TiMnFeAl(110) surface (F-43m), 6.2 Å thick; DFT-PBEsol (remark: doubtful); surface formation energy: 2.54 J/m^2
Ga5P2AsSb2 (Imm2); MACE-MPA-0 (machine-learned potential) (remark: without LO-TO splitting); maximum zone-center phonon frequency (no LO-TO splitting): 328 cm^-1
FeZn2(001) surface (Cmcm), 8.4 Å thick; HISS; density of states N(E) averaged over approximately EF ± 0.2 eV: 0.312 states/eV per atom; electron spin polarization in an energy window around EF: -19.19 %; maximum local spin moment: 3.369 Bohr magnetons
Ag3Ga2AlSe6 (I-4); PET-OMat-S+D3(BJ) (machine-learned potential); incompressibility: 57 GPa
MoGeO4 (I4_1md); DFT-r2SCAN; ΔEf: -1.88 eV atom⁻¹
epsilon-dititanium nitride(110) surface (P4_2/mnm), 3.5 Å thick; DFT-HSE06; electron work function: 3.72 eV
Cu2ZnSnSe2Te2 (Fmm2); DFT-PBEsol; atomic volume: 25.3 Å3/atom
4H-SnS2 (P63mc), Te substituting for S (site 2 of 2), 1 in 16; rVV10; ΔE_sub: 0.95 eV